Computed values

According to LDA, a free-standing 2D crystal of Janus SnSSe (space group P3m1) (1 ML) (remark: doubtful) has a conduction band minimum below the vacuum level of 5.25 eV.
At the r2SCAN level, a (001)-oriented silicon surface (H-capped slab of thickness 5.4 Å) shows a conduction band minimum below the vacuum level of 3.29 eV.
According to WC, the (100) surface of Sr2TiSnO6 (space group I4/m) (11.2 Å film) has a conduction band minimum below the vacuum level of 3.67 eV.
At the PBEsol level, a (010)-oriented monoclinic Al₂GeSiO₇ surface (space group Cm) (7.9 Å slab) shows a conduction band minimum below the vacuum level of 4.53 eV.
At the HSEsol level, a free-standing 2D crystal of ordered CrBr₀.₅Cl₂.₅ (remark: doubtful) shows a conduction band minimum below the vacuum level of 4.25 eV.
According to HSE06@PBE, the (110) surface of 3C-SiC (space group F-43m) (6.2 Å film, hydrogen-capped) has a conduction band minimum below the vacuum level of 2.33 eV.
At the PBE0@PBE level, a (112̄0)-oriented trigonal ordered Cd₀.₅Zn₀.₅Te surface (space group P3m1) (6.6 Å slab) shows a conduction band minimum below the vacuum level of 2.95 eV.
At the PBE+D3(BJ) level, a free-standing 2D crystal of brucite MgH₂O₂ (space group P3̄m1) (1 ML) shows a conduction band minimum below the vacuum level of 1.26 eV.